Simulation summary

orthorhombic MoVB<sub>2</sub> (No. 26) was studied in r2SCAN, where its mean Mo–neighbor distance (7 nearest neighbors) equals 2.314 angstrom.